{"compound": "RuTi", "space_group": "No. 221", "system": "K impurity, element-rich limits at μi = μi(pure element) or where a vacancy formation energy reaches zero, other compounds neglected", "method": "optB86b-vdW on r2SCAN geometries", "remark": "the same calculation in r2SCAN missed its lab check; may not be converged with the cell's size; this route is in doubt", "Ru-rich equilibrium activation enthalpy of diffusion via V_Ti, with its most stable site as the zero of energy [eV]": 4.53, "equilibrium activation energy Q for diffusion via Ti vacancies in the Ti-rich limit, measured from its lowest-energy site [eV]": 6.69}
{"compound": "dititanium nitride", "space_group": "No. 136", "system": "Cd impurity, element-rich limits at μi = μi(pure element) or where a vacancy formation energy reaches zero, other compounds neglected", "method": "RPBE on r2SCAN geometries", "remark": "the same calculation in r2SCAN missed its lab check; this route is in doubt", "equilibrium activation energy Q for diffusion via Ti vacancies in the Ti-rich limit, measured from its lowest-energy site [eV]": 4.72, "N-rich equilibrium activation enthalpy of diffusion via V_Ti, with its most stable site as the zero of energy [eV]": 2.95}